First-principles data

tellurantimony (Sb2Te3), strained +2.4% in shear between [1-100] and [11-20] | MACE-MPA-0+D3(BJ) (machine-learned potential) | energy difference ΔE with respect to the unstrained lattice 1.265 meV atom⁻¹ | shear stress 0.537 GPa
SrPdP [I41md], uniaxially strained by -1.5% along [100] | MACE-MPA-0 (machine-learned potential) | energy difference ΔE with respect to the unstrained lattice 1.243 meV atom⁻¹ | uniaxial normal stress (compression negative) -1.188 GPa
δ-AuSn [P63/mmc], uniaxially strained by -0.5% along [11-20] | hybrid DFT (HSE06) (remark: doubtful: differences from other cells or methods may come from unequal k-meshes, smearings or other settings) | energy difference ΔE with respect to the unstrained lattice 0.141 meV atom⁻¹ | uniaxial normal stress (compression negative) -0.379 GPa
ScIn2AlN4 [Cmmm], uniaxially strained by -3% along [001] | DFT (r2SCAN) | energy difference ΔE with respect to the unstrained lattice 11.64 meV atom⁻¹ | uniaxial normal stress (compression negative) -11.03 GPa
GaNbO4 [F-43m], uniaxial ε_[110] = +1.5%, ε⊥ = 0 | DFT (r2SCAN) | energy difference ΔE with respect to the unstrained lattice 2.161 meV atom⁻¹ | uniaxial normal stress (compression negative) 1.844 GPa
chalcopyrite CuInS2 [I-42d], (100) biaxial strain, ε = -3% | DFT (r2SCAN) | energy difference ΔE with respect to the unstrained lattice 9.368 meV atom⁻¹ | mean in-plane normal stress in the tension-positive convention -2.402 GPa
InGaS2Se [Cmc21], uniaxial ε_[010] = -2.25%, ε⊥ = 0 | DFT (LDA) | energy difference ΔE with respect to the unstrained lattice 1.691 meV atom⁻¹ | uniaxial normal stress (compression negative) -1.156 GPa
ordered HfS1.5Se0.5 [Pm], (100)-plane biaxial strain: -2.25%, cell clamped out of plane | rVV10 | energy difference ΔE with respect to the unstrained lattice 12.27 meV atom⁻¹ | mean in-plane normal stress in the tension-positive convention -3.884 GPa